Computed values

Within r2SCAN meta-GGA, orthorhombic Ba2Ta2O7 (barium tantalum oxide) (space group Cmcm) is found to have a stiffness matrix element C44 of 35.7 GPa, a stiffness matrix element C55 of 115 GPa and a stiffness matrix element C66 of 62.9 GPa.
Within r2SCAN+U, UMo5O16 (space group P2) is found to have a stiffness matrix element C44 of 43.4 GPa, a stiffness matrix element C55 of 58.2 GPa, a stiffness matrix element C66 of 45.8 GPa, a stiffness matrix element C15 of 0.2 GPa, a stiffness matrix element C25 of -1.8 GPa and a stiffness matrix element C35 of 0.4 GPa.